DFT results

Crystal & Space group & Case & Method & Remark & Ionisation energy [eV] & experiment \\
\hline
CuInSeS & Cc & (010) surface, 8.0 Å film & DFT (PBE) & - & 5.0 & - \\
chalcopyrite CdGeAs2 & I-42d & (110) surface, 4.2 Å film & DFT (PBEsol) & - & 5.4 & - \\
Cd3ZnSe2Te2 & Cm & (010) surface, 4.4 Å film & DFT (PBE) & - & 5.6 & - \\
polar orthorhombic HfO$_{2}$ & Pca2$_{1}$, orthorhombic & (0 1 0) surface, slab thickness = 5.0 Å & HSE06@PBE & - & 8.4 & - \\
KSbSe2 & P2/c & (001) surface, 6.3 Å film & DFT (PBE) & - & 4.9 & - \\
Na5LiC6 & Imm2 & (010) surface, 18.2 Å film & DFT-LDA & - & 4.9 & - \\
wurtzite InSb & - & (11$\bar{2}$0) surface, slab thickness = 7.0 Å & HSE06 hybrid DFT & - & 5.3 & InSb (F-43m): ionisation energy 4.77 eV (photothreshold) \\
Y2ScAlO6 & P-6m2 & (11-20) surface, 7.0 Å film & LAK & - & 5.4 & - \\
ZrSSe & P63mc & sheet, 2 layers & RPBE & doubtful & 6.2 & - \\
wurtzite GaAs & - & (11$\bar{2}$0) surface, slab thickness = 6.1 Å & PBE+D3(BJ) & - & 5.3 & GaAs (F-43m): ionisation energy 5.5 eV (photoemission threshold) \\
Hf1 Pt2 S6 & - & 2D slab & PBE0@PBE & - & 7.2 & - \\
InGaAlAs3 & Imm2 & (010) surface, 8.3 Å film & HSE06@PBE & - & 5.4 & - \\
cubic CdF$_{2}$ & - & (1 1 0) surface, slab thickness = 11.2 Å & DFT-LDA & - & 7.6 & CdF2 (Fm-3m): ionisation energy 11.7 eV (photoemission threshold, Ar-sputtered and annealed surface, UPS) \\
α-Bi$_{2}$Se$_{3}$ & - & 2D slab, 1L & rSCAN & - & 6.2 & - \\
polar orthorhombic ZrO$_{2}$ & - & (1 0 0) surface, slab thickness = 10.6 Å & RPBE & doubtful: the cells may differ in a second way, such as a distortion that only some of them made, so their differences needn't come from the stated change & 6.8 & - \\
Hg2 Te3 Zn1 & Imm2, orthorhombic & (0 1 0) surface, slab thickness = 20.0 Å & r2SCAN meta-GGA & - & 5.2 & - \\
KYF4 & - & (11-20) film, about 8 Å thick (on the ordered crystal's own axes), with Cs for the outermost K & DFT (PBE) & - & 7.4 & - \\
ordered InP$_{0.5}$As$_{0.25}$Sb$_{0.25}$ & Cm, monoclinic & (0 1 0) surface, slab thickness = 8.6 Å & DFT (PBEsol) & - & 5.0 & - \\
PbGe3SSe2Te & - & sheet & DFT (PBEsol) & doubtful & 4.2 & - \\
O2 Si1 & I$\bar{4}$, tetragonal & (1 1 0) surface, slab thickness = 18.8 Å & DFT (PBE) & - & 8.1 & O2 Si1 (amorphous): ionisation energy 9.4 eV \\
BAlAsSb & R3m & (11-20) surface, 7.7 Å film & RPBE & - & 4.9 & - \\
ordered Si$_{0.5}$Ge$_{0.5}$ & Imm2, orthorhombic & (1 0 0) surface, 3.9 Å slab, dangling bonds saturated with H & DFT (PBE) & - & 5.0 & - \\
ordered Hf$_{0.5}$Zr$_{0.5}$NCl & R3m, rhombohedral & 2D slab, 1L & PBE+D3(BJ) & - & 6.7 & - \\
Pb2 Se2 Sn1 Te1 & I4/mmm, tetragonal & (1 1 0) surface, slab thickness = 9.2 Å & r2SCAN meta-GGA & - & 4.0 & - \\